Calculated properties

Calculations on In interstitial migration in hexagonal lanthanum oxide [P-3m1] (path: the lowest for long-range travel within one plane, charge +1) with HSE06 hybrid DFT (remark: a rival form or path lies close; not checked against measurements) yield a lowest eigenvalue of the saddle-point elastic dipole tensor relative to the orientation-averaged ground state (positive for lattice expansion) of -1.0 eV, a ΔP2 (ΔP1 ≤ ΔP2 ≤ ΔP3), principal values of the saddle-point elastic dipole minus the orientation-averaged ground-state dipole, positive = expansive of 9.7 eV and a largest principal value of the saddle-point elastic dipole tensor relative to the orientationally averaged ground-state dipole tensor (positive for lattice expansion) of 19.4 eV.
Calculations on vacancy-mediated O diffusion on the N sublattice in WC-type tantalum nitride (path: the lowest for long-range travel within one plane) with DFT (PBEsol) (remark: a rival form or path lies close; not checked against measurements) yield a lowest eigenvalue of the saddle-point elastic dipole tensor relative to the orientation-averaged ground state (positive for lattice expansion) of -0.6 eV, a ΔP2 (ΔP1 ≤ ΔP2 ≤ ΔP3), principal values of the saddle-point elastic dipole minus the orientation-averaged ground-state dipole, positive = expansive of 4.2 eV and a largest principal value of the saddle-point elastic dipole tensor relative to the orientationally averaged ground-state dipole tensor (positive for lattice expansion) of 12.3 eV.
With DFT (PBEsol), we obtain for C interstitial migration in alpha-tantalum (path: the lowest for long-range travel) (remark: this method missed its lab check) a lowest eigenvalue of the saddle-point elastic dipole tensor relative to the orientation-averaged ground state (positive for lattice expansion) of -4.3 eV, a ΔP2 (ΔP1 ≤ ΔP2 ≤ ΔP3), principal values of the saddle-point elastic dipole minus the orientation-averaged ground-state dipole, positive = expansive of 4.0 eV and a largest principal value of the saddle-point elastic dipole tensor relative to the orientationally averaged ground-state dipole tensor (positive for lattice expansion) of 4.0 eV.
Calculations on P interstitial migration in zincblende aluminum arsenide [F-43m] (path: the lowest for long-range travel, charge +1) with DFT (PBEsol) (remark: a rival form or path lies close; not checked against measurements) yield a lowest eigenvalue of the saddle-point elastic dipole tensor relative to the orientation-averaged ground state (positive for lattice expansion) of -3.8 eV, a ΔP2 (ΔP1 ≤ ΔP2 ≤ ΔP3), principal values of the saddle-point elastic dipole minus the orientation-averaged ground-state dipole, positive = expansive of -2.9 eV and a largest principal value of the saddle-point elastic dipole tensor relative to the orientationally averaged ground-state dipole tensor (positive for lattice expansion) of 7.1 eV.
Calculations on B interstitial migration in rocksalt zirconium nitride [Fm-3m] (path: the lowest for long-range travel) with r2SCAN meta-GGA (remark: a rival form or path lies close; not checked against measurements) yield a lowest eigenvalue of the saddle-point elastic dipole tensor relative to the orientation-averaged ground state (positive for lattice expansion) of -10.6 eV, a ΔP2 (ΔP1 ≤ ΔP2 ≤ ΔP3), principal values of the saddle-point elastic dipole minus the orientation-averaged ground-state dipole, positive = expansive of -1.3 eV and a largest principal value of the saddle-point elastic dipole tensor relative to the orientationally averaged ground-state dipole tensor (positive for lattice expansion) of 9.9 eV.
Calculations on vacancy-mediated Te diffusion on the Si sublattice in 4H-silicon carbide [P6_3mc] (path: the lowest for long-range travel within one plane, charge -2) with DFT (PBEsol) (remark: not checked against measurements) yield a lowest eigenvalue of the saddle-point elastic dipole tensor relative to the orientation-averaged ground state (positive for lattice expansion) of -0.5 eV, a ΔP2 (ΔP1 ≤ ΔP2 ≤ ΔP3), principal values of the saddle-point elastic dipole minus the orientation-averaged ground-state dipole, positive = expansive of 6.9 eV and a largest principal value of the saddle-point elastic dipole tensor relative to the orientationally averaged ground-state dipole tensor (positive for lattice expansion) of 21.7 eV.
Calculations on vacancy-mediated F diffusion on the O sublattice in C-type yttrium oxide (path: the lowest for long-range travel, charge +1) with DFT (PBEsol) (remark: a rival form or path lies close; not checked against measurements) yield a lowest eigenvalue of the saddle-point elastic dipole tensor relative to the orientation-averaged ground state (positive for lattice expansion) of -6.1 eV, a ΔP2 (ΔP1 ≤ ΔP2 ≤ ΔP3), principal values of the saddle-point elastic dipole minus the orientation-averaged ground-state dipole, positive = expansive of -0.2 eV and a largest principal value of the saddle-point elastic dipole tensor relative to the orientationally averaged ground-state dipole tensor (positive for lattice expansion) of 4.5 eV.
Calculations on vacancy-mediated Fe diffusion on the Al sublattice in wurtzite aluminum nitride [P6_3mc] (path: the lowest for long-range travel within one plane, charge -3) with HSE06 hybrid DFT (remark: a rival form or path lies close; the supercell may bias an open shell's anisotropy; not checked against measurements) yield a lowest eigenvalue of the saddle-point elastic dipole tensor relative to the orientation-averaged ground state (positive for lattice expansion) of -15.7 eV, a ΔP2 (ΔP1 ≤ ΔP2 ≤ ΔP3), principal values of the saddle-point elastic dipole minus the orientation-averaged ground-state dipole, positive = expansive of -1.5 eV and a largest principal value of the saddle-point elastic dipole tensor relative to the orientationally averaged ground-state dipole tensor (positive for lattice expansion) of 3.6 eV.
With RPBE, we obtain for vacancy-mediated In diffusion on the Cu sublattice in copper [Fm-3m] (path: the lowest for long-range travel) (remark: the same calculation in PBEsol missed its lab check) a lowest eigenvalue of the saddle-point elastic dipole tensor relative to the orientation-averaged ground state (positive for lattice expansion) of -1.0 eV, a ΔP2 (ΔP1 ≤ ΔP2 ≤ ΔP3), principal values of the saddle-point elastic dipole minus the orientation-averaged ground-state dipole, positive = expansive of 0.5 eV and a largest principal value of the saddle-point elastic dipole tensor relative to the orientationally averaged ground-state dipole tensor (positive for lattice expansion) of 5.3 eV.
Calculations on vacancy-mediated Ni diffusion on the Mg sublattice in rocksalt magnesium oxide (path: the lowest for long-range travel, charge -2) with DFT (PBEsol) (remark: a rival form or path lies close; the supercell may bias an open shell's anisotropy; not checked against measurements) yield a lowest eigenvalue of the saddle-point elastic dipole tensor relative to the orientation-averaged ground state (positive for lattice expansion) of 1.4 eV, a ΔP2 (ΔP1 ≤ ΔP2 ≤ ΔP3), principal values of the saddle-point elastic dipole minus the orientation-averaged ground-state dipole, positive = expansive of 2.0 eV and a largest principal value of the saddle-point elastic dipole tensor relative to the orientationally averaged ground-state dipole tensor (positive for lattice expansion) of 13.2 eV.
Calculations on H migration by the interstitial mechanism in CaF2 [Fm-3m] (path: the lowest for long-range travel, charge +1) with HSE06 hybrid DFT (remark: not checked against measurements) yield a lowest eigenvalue of the saddle-point elastic dipole tensor relative to the orientation-averaged ground state (positive for lattice expansion) of -1.2 eV, a ΔP2 (ΔP1 ≤ ΔP2 ≤ ΔP3), principal values of the saddle-point elastic dipole minus the orientation-averaged ground-state dipole, positive = expansive of -0.4 eV and a largest principal value of the saddle-point elastic dipole tensor relative to the orientationally averaged ground-state dipole tensor (positive for lattice expansion) of 2.9 eV.
Calculations on vacancy-mediated Mn diffusion on the Ni sublattice in B31 nickel monosilicide (path: the lowest for long-range travel) with r2SCAN meta-GGA (remark: a rival form or path lies close; not checked against measurements) yield a lowest eigenvalue of the saddle-point elastic dipole tensor relative to the orientation-averaged ground state (positive for lattice expansion) of 0.1 eV, a ΔP2 (ΔP1 ≤ ΔP2 ≤ ΔP3), principal values of the saddle-point elastic dipole minus the orientation-averaged ground-state dipole, positive = expansive of 4.4 eV and a largest principal value of the saddle-point elastic dipole tensor relative to the orientationally averaged ground-state dipole tensor (positive for lattice expansion) of 7.0 eV.
Calculations on vacancy-mediated N diffusion on the O sublattice in m-hafnium oxide (path: the lowest for long-range travel along one line, charge -1) with HSE06 hybrid DFT (remark: a rival form or path lies close; not checked against measurements) yield a lowest eigenvalue of the saddle-point elastic dipole tensor relative to the orientation-averaged ground state (positive for lattice expansion) of -5.2 eV, a ΔP2 (ΔP1 ≤ ΔP2 ≤ ΔP3), principal values of the saddle-point elastic dipole minus the orientation-averaged ground-state dipole, positive = expansive of -1.4 eV and a largest principal value of the saddle-point elastic dipole tensor relative to the orientationally averaged ground-state dipole tensor (positive for lattice expansion) of 3.6 eV.
With DFT (PBEsol), we obtain for H interstitial migration in theta-alumina [C2/m] (path: the lowest for long-range travel along one line, charge -1) (remark: not checked against measurements) a lowest eigenvalue of the saddle-point elastic dipole tensor relative to the orientation-averaged ground state (positive for lattice expansion) of -9.1 eV, a ΔP2 (ΔP1 ≤ ΔP2 ≤ ΔP3), principal values of the saddle-point elastic dipole minus the orientation-averaged ground-state dipole, positive = expansive of 3.6 eV and a largest principal value of the saddle-point elastic dipole tensor relative to the orientationally averaged ground-state dipole tensor (positive for lattice expansion) of 9.2 eV.
Calculations on C interstitial migration in wurtzite zinc oxide [P6_3mc] (path: the lowest for long-range travel within one plane, charge +2) with HSE06 hybrid DFT (remark: a rival form or path lies close; not checked against measurements) yield a lowest eigenvalue of the saddle-point elastic dipole tensor relative to the orientation-averaged ground state (positive for lattice expansion) of -7.6 eV, a ΔP2 (ΔP1 ≤ ΔP2 ≤ ΔP3), principal values of the saddle-point elastic dipole minus the orientation-averaged ground-state dipole, positive = expansive of -0.6 eV and a largest principal value of the saddle-point elastic dipole tensor relative to the orientationally averaged ground-state dipole tensor (positive for lattice expansion) of 1.0 eV.
With r2SCAN meta-GGA, we obtain for Cu interstitial migration in rhombohedral lanthanum aluminate (path: the lowest for long-range travel, charge +2) (remark: rough, as the host's stress is far from linear; the supercell may bias an open shell's anisotropy; depends on the cell's size; not checked against measurements) a lowest eigenvalue of the saddle-point elastic dipole tensor relative to the orientation-averaged ground state (positive for lattice expansion) of -8.8 eV, a ΔP2 (ΔP1 ≤ ΔP2 ≤ ΔP3), principal values of the saddle-point elastic dipole minus the orientation-averaged ground-state dipole, positive = expansive of -5.4 eV and a largest principal value of the saddle-point elastic dipole tensor relative to the orientationally averaged ground-state dipole tensor (positive for lattice expansion) of 30.9 eV.
Calculations on In interstitial migration in cuprous oxide [Pn-3m] (path: the lowest for long-range travel, charge +1) with DFT (PBEsol) (remark: a rival form or path lies close; not checked against measurements) yield a lowest eigenvalue of the saddle-point elastic dipole tensor relative to the orientation-averaged ground state (positive for lattice expansion) of -10.1 eV, a ΔP2 (ΔP1 ≤ ΔP2 ≤ ΔP3), principal values of the saddle-point elastic dipole minus the orientation-averaged ground-state dipole, positive = expansive of -9.8 eV and a largest principal value of the saddle-point elastic dipole tensor relative to the orientationally averaged ground-state dipole tensor (positive for lattice expansion) of -2.6 eV.
Calculations on Pd migration by the vacancy mechanism in Au [Fm-3m] (path: the lowest for long-range travel, on Au's site, paired with a vacancy of Au) with r2SCAN meta-GGA (remark: a rival form or path lies close; the same calculation in PBEsol missed its lab check) yield a lowest eigenvalue of the saddle-point elastic dipole tensor relative to the orientation-averaged ground state (positive for lattice expansion) of 1.2 eV, a ΔP2 (ΔP1 ≤ ΔP2 ≤ ΔP3), principal values of the saddle-point elastic dipole minus the orientation-averaged ground-state dipole, positive = expansive of 1.4 eV and a largest principal value of the saddle-point elastic dipole tensor relative to the orientationally averaged ground-state dipole tensor (positive for lattice expansion) of 6.7 eV.
With HSE06 hybrid DFT, we obtain for Mg interstitial migration in zincblende indium phosphide [F-43m] (path: the lowest for long-range travel, charge +2) (remark: the same calculation in r2SCAN missed its lab check) a lowest eigenvalue of the saddle-point elastic dipole tensor relative to the orientation-averaged ground state (positive for lattice expansion) of -1.4 eV, a ΔP2 (ΔP1 ≤ ΔP2 ≤ ΔP3), principal values of the saddle-point elastic dipole minus the orientation-averaged ground-state dipole, positive = expansive of 1.9 eV and a largest principal value of the saddle-point elastic dipole tensor relative to the orientationally averaged ground-state dipole tensor (positive for lattice expansion) of 1.9 eV.
With DFT (PBEsol), we obtain for F interstitial migration in silicon-I (path: the lowest for long-range travel, charge -1) (remark: the same calculation in r2SCAN missed its lab check) a lowest eigenvalue of the saddle-point elastic dipole tensor relative to the orientation-averaged ground state (positive for lattice expansion) of -6.5 eV, a ΔP2 (ΔP1 ≤ ΔP2 ≤ ΔP3), principal values of the saddle-point elastic dipole minus the orientation-averaged ground-state dipole, positive = expansive of 3.7 eV and a largest principal value of the saddle-point elastic dipole tensor relative to the orientationally averaged ground-state dipole tensor (positive for lattice expansion) of 3.7 eV.
With r2SCAN meta-GGA, we obtain for C interstitial migration in β-gallium oxide (path: the lowest for long-range travel along one line, charge 0) (remark: not checked against measurements) a lowest eigenvalue of the saddle-point elastic dipole tensor relative to the orientation-averaged ground state (positive for lattice expansion) of -11.8 eV, a ΔP2 (ΔP1 ≤ ΔP2 ≤ ΔP3), principal values of the saddle-point elastic dipole minus the orientation-averaged ground-state dipole, positive = expansive of 9.0 eV and a largest principal value of the saddle-point elastic dipole tensor relative to the orientationally averaged ground-state dipole tensor (positive for lattice expansion) of 13.1 eV.
Calculations on Cu migration by the vacancy mechanism in fluorite-type CoSi2 [Fm-3m] (path: the lowest for long-range travel, on Co's site, paired with a vacancy of Co) with RPBE (remark: a rival form or path lies close; not checked against measurements) yield a lowest eigenvalue of the saddle-point elastic dipole tensor relative to the orientation-averaged ground state (positive for lattice expansion) of 2.5 eV, a ΔP2 (ΔP1 ≤ ΔP2 ≤ ΔP3), principal values of the saddle-point elastic dipole minus the orientation-averaged ground-state dipole, positive = expansive of 5.7 eV and a largest principal value of the saddle-point elastic dipole tensor relative to the orientationally averaged ground-state dipole tensor (positive for lattice expansion) of 7.6 eV.
Calculations on Si interstitial migration in HZO [Pc] (an ordered alloy, path: the lowest for long-range travel along one line, charge +4) with DFT (PBEsol) (remark: a rival form or path lies close; not checked against measurements) yield a lowest eigenvalue of the saddle-point elastic dipole tensor relative to the orientation-averaged ground state (positive for lattice expansion) of -13.1 eV, a ΔP2 (ΔP1 ≤ ΔP2 ≤ ΔP3), principal values of the saddle-point elastic dipole minus the orientation-averaged ground-state dipole, positive = expansive of -4.8 eV and a largest principal value of the saddle-point elastic dipole tensor relative to the orientationally averaged ground-state dipole tensor (positive for lattice expansion) of 8.1 eV.
Calculations on Li interstitial migration in zincblende boron arsenide (path: the lowest for long-range travel, charge +1) with DFT (PBEsol) (remark: not checked against measurements) yield a lowest eigenvalue of the saddle-point elastic dipole tensor relative to the orientation-averaged ground state (positive for lattice expansion) of -2.1 eV, a ΔP2 (ΔP1 ≤ ΔP2 ≤ ΔP3), principal values of the saddle-point elastic dipole minus the orientation-averaged ground-state dipole, positive = expansive of 4.5 eV and a largest principal value of the saddle-point elastic dipole tensor relative to the orientationally averaged ground-state dipole tensor (positive for lattice expansion) of 4.5 eV.
With DFT (PBEsol), we obtain for Cu interstitial migration in rutile germanium dioxide (path: the lowest for long-range travel along one line, charge +2) (remark: the supercell may bias an open shell's anisotropy; not checked against measurements) a lowest eigenvalue of the saddle-point elastic dipole tensor relative to the orientation-averaged ground state (positive for lattice expansion) of -0.8 eV, a ΔP2 (ΔP1 ≤ ΔP2 ≤ ΔP3), principal values of the saddle-point elastic dipole minus the orientation-averaged ground-state dipole, positive = expansive of 0.6 eV and a largest principal value of the saddle-point elastic dipole tensor relative to the orientationally averaged ground-state dipole tensor (positive for lattice expansion) of 0.6 eV.
Calculations on S interstitial migration in cubic indium oxide (path: the lowest for long-range travel, charge +2) with HSE06 hybrid DFT (remark: a rival form or path lies close; not checked against measurements) yield a lowest eigenvalue of the saddle-point elastic dipole tensor relative to the orientation-averaged ground state (positive for lattice expansion) of -7.4 eV, a ΔP2 (ΔP1 ≤ ΔP2 ≤ ΔP3), principal values of the saddle-point elastic dipole minus the orientation-averaged ground-state dipole, positive = expansive of -6.0 eV and a largest principal value of the saddle-point elastic dipole tensor relative to the orientationally averaged ground-state dipole tensor (positive for lattice expansion) of 12.0 eV.
With RPBE, we obtain for Mo migration by the vacancy mechanism in fcc Ir [Fm-3m] (path: the lowest for long-range travel, on Ir's site, paired with a vacancy of Ir) (remark: a rival form or path lies close; the same calculation in PBEsol missed its lab check) a lowest eigenvalue of the saddle-point elastic dipole tensor relative to the orientation-averaged ground state (positive for lattice expansion) of 2.0 eV, a ΔP2 (ΔP1 ≤ ΔP2 ≤ ΔP3), principal values of the saddle-point elastic dipole minus the orientation-averaged ground-state dipole, positive = expansive of 2.0 eV and a largest principal value of the saddle-point elastic dipole tensor relative to the orientationally averaged ground-state dipole tensor (positive for lattice expansion) of 15.9 eV.
Calculations on As interstitial migration in m-zirconia (path: the lowest for long-range travel within one plane, charge -1) with DFT (PBEsol) (remark: not checked against measurements) yield a lowest eigenvalue of the saddle-point elastic dipole tensor relative to the orientation-averaged ground state (positive for lattice expansion) of 3.6 eV, a ΔP2 (ΔP1 ≤ ΔP2 ≤ ΔP3), principal values of the saddle-point elastic dipole minus the orientation-averaged ground-state dipole, positive = expansive of 13.0 eV and a largest principal value of the saddle-point elastic dipole tensor relative to the orientationally averaged ground-state dipole tensor (positive for lattice expansion) of 28.5 eV.
Calculations on Cu interstitial migration in zirconium silicate [I4_1/amd] (path: the lowest for long-range travel along one line, charge +1) with r2SCAN meta-GGA (remark: not checked against measurements) yield a lowest eigenvalue of the saddle-point elastic dipole tensor relative to the orientation-averaged ground state (positive for lattice expansion) of -0.2 eV, a ΔP2 (ΔP1 ≤ ΔP2 ≤ ΔP3), principal values of the saddle-point elastic dipole minus the orientation-averaged ground-state dipole, positive = expansive of 0.5 eV and a largest principal value of the saddle-point elastic dipole tensor relative to the orientationally averaged ground-state dipole tensor (positive for lattice expansion) of 0.7 eV.
Calculations on As interstitial migration in alpha-quartz silica (path: the lowest for long-range travel along one line, charge -1) with HSE06 hybrid DFT (remark: a rival form or path lies close; depends on the cell's size; not checked against measurements) yield a lowest eigenvalue of the saddle-point elastic dipole tensor relative to the orientation-averaged ground state (positive for lattice expansion) of -7.5 eV, a ΔP2 (ΔP1 ≤ ΔP2 ≤ ΔP3), principal values of the saddle-point elastic dipole minus the orientation-averaged ground-state dipole, positive = expansive of -2.6 eV and a largest principal value of the saddle-point elastic dipole tensor relative to the orientationally averaged ground-state dipole tensor (positive for lattice expansion) of 10.4 eV.
With r2SCAN meta-GGA, we obtain for vacancy-mediated Ni diffusion on the Rh sublattice in fcc rhodium (path: the lowest for long-range travel) (remark: the same calculation in PBEsol missed its lab check) a lowest eigenvalue of the saddle-point elastic dipole tensor relative to the orientation-averaged ground state (positive for lattice expansion) of 0.0 eV, a ΔP2 (ΔP1 ≤ ΔP2 ≤ ΔP3), principal values of the saddle-point elastic dipole minus the orientation-averaged ground-state dipole, positive = expansive of 1.2 eV and a largest principal value of the saddle-point elastic dipole tensor relative to the orientationally averaged ground-state dipole tensor (positive for lattice expansion) of 10.6 eV.
With DFT (PBEsol), we obtain for vacancy-mediated Mo diffusion on the Co sublattice in alpha-cobalt (path: the lowest for long-range travel) (remark: a rival form or path lies close; the same calculation in RPBE missed its lab check) a lowest eigenvalue of the saddle-point elastic dipole tensor relative to the orientation-averaged ground state (positive for lattice expansion) of -2.0 eV, a ΔP2 (ΔP1 ≤ ΔP2 ≤ ΔP3), principal values of the saddle-point elastic dipole minus the orientation-averaged ground-state dipole, positive = expansive of 4.4 eV and a largest principal value of the saddle-point elastic dipole tensor relative to the orientationally averaged ground-state dipole tensor (positive for lattice expansion) of 7.1 eV.